At the r²SCAN+rVV10 level, the reaction H2S → SH* + H* (dissociative adsorption) on bare (-111) surface of monoclinic HfO2 (cell area 1.31 nm²) (remark: charges from the smooth valence density) shows a transition-state Bader charge of the reacting hafnium atom of 2.63 e, a transition-state Bader charge of the reacting oxygen atom of -1.24 e, a transition-state Bader charge of the reacting sulfur atom of -0.25 e and a transition-state Bader charge of the reacting hydrogen atom of 0.32 e.